Calculated properties

When MgO5TiZr (space group Cmc21, #36) is calculated with r2SCAN meta-GGA (remark: doubtful), the hole eff. mass (directional harmonic avg.) is 1.194 mₑ. We ran PET-OMAD-S (machine-learned potential) on Ca2SrZn3 (space group P4/mmm, #123) and found that its Voigt–Reuss–Hill shear modulus is 23.22 GPa, its Young's modulus (Voigt–Reuss–Hill average) is 56.84 GPa, its stiffness matrix element C11 is 57.10 GPa, its stiffness matrix element C12 is 22.53 GPa, its stiffness matrix element C13 is 23.07 GPa and its stiffness matrix element C33 is 56.94 GPa. When Cu2Ga3 (space group P-3m1, #164) (+1.5% uniaxial strain along [0001]) is calculated with HSE06 hybrid DFT, the calculated band-gap energy is 0.0 eV. When ordered Sc0.5In0.5N (space group R-3m, #166) (at 9 GPa) is calculated with revTPSS, the average volume per atom is 12 A^3/atom.